First-principles data

AgPaO3 in Pnma, #62
functional: HSE
magnetic moment: 0.00 μ_B/atom

Li3CuF6 in Ia-3, #206
functional: r2SCAN+U, with faces that a learned potential relaxed and DFT didn't
formation energy of a 5 nm nanoparticle from MLIP-relaxed slabs (no DFT relaxation): -2.518 eV atom⁻¹

TaNb11Si11B in Imm2, #44
functional: r²SCAN
volume per atom: 15.0 Å³/atom

Si27As4 in I-43m, #217
functional: r²SCAN
crystallographic density D_x: 2.76 g/cm³
formation energy with respect to competing phases: 21 meV per atom
cohesive energy E_c: 4.45 eV atom⁻¹

Cd30SnSe24S8 in P-43m
functional: r2SCAN+rVV10
crystallographic density D_x: 5.36 g/cm³
formation energy with respect to competing phases: 39 meV per atom
cohesive energy E_c: 2.80 eV atom⁻¹

Y2BiGaO7 in Imma, #74
functional: r²SCAN
shear elastic modulus: 91 GPa
modulus of elasticity: 233 GPa

Sm3NiAl3Si2 in P-62m, #189
functional: r²SCAN
volume per atom: 19.7 Å³/atom

CuGa2O4 in P4122, (110) surface, slab: large
functional: the study of adsorption in HSE06 (starting from r2SCAN's structures)
NH3 adsorption energy (HSE06): -1.08 eV